hybrid DFT (HSE06) predicts that a neutral Nb-on-Ni antisite (NbNi) in Nb$_2$Ni$_3$Si in P6$_3$/mmc (36-atom cell) has a D(E) averaged from about 0.4 eV below to about 0.4 eV above E$_F$ of 0.814 states/eV per atom.

hybrid DFT (HSE06) gives an Ir dopant on a Pt site (IrPt) (next to 5 Al and 7 Pt) in Pt$_5$Al$_3$ in Pbam (1 in 20) a D(E) averaged from about 0.4 eV below to about 0.4 eV above E$_F$ of 0.200 states/eV per atom.

HSEsol gives a Fe dopant on a Ta site (FeTa) in rock-salt tantalum monocarbide in Fm$\bar{3}$m (1 in 16) a D(E) averaged from about 0.4 eV below to about 0.4 eV above E$_F$ of 0.281 states/eV per atom, a DOS spin polarization near E$_F$ of 0.61 % and a highest spin moment of any atom of 3.672 μB.

r2SCAN+SOC predicts that the neutral Pt self-interstitial (Pt$_{\mathrm{i}}$) in Y$_2$PtN$_2$ in I4/mmm (25-atom cell) has a D(E) averaged from about 0.4 eV below to about 0.4 eV above E$_F$ of 0.131 states/eV per atom.

DFT-PBEsol gives a Ti dopant on a Sc site (TiSc) in ScCuZnAl in F$\bar{4}$3m (1 in 8) a D(E) averaged from about 0.4 eV below to about 0.4 eV above E$_F$ of 0.324 states/eV per atom.

OFR2 predicts that a Sb dopant on a Ta site (SbTa) in Ba$_3$Ta$_4$O$_{12}$ in Im$\bar{3}$m (1 in 8) has a D(E) averaged from about 0.4 eV below to about 0.4 eV above E$_F$ of 0.096 states/eV per atom.

DFT (r2SCAN) predicts that an Au dopant on a Pt site (AuPt) (next to 8 Pt and 4 W) in WPt$_6$Ni in P4/mmm (1 in 24) has a D(E) averaged from about 0.4 eV below to about 0.4 eV above E$_F$ of 0.762 states/eV per atom, a DOS spin polarization near E$_F$ of -27.82 %, a total spin magnetic moment of the cell of 5.512 μB and a highest spin moment of any atom of 1.009 μB.

DFT (r2SCAN) predicts that a neutral Au monovacancy (VAu) in PdNiAuIn in Pmmm (32-atom cell) has a D(E) averaged from about 0.4 eV below to about 0.4 eV above E$_F$ of 0.489 states/eV per atom.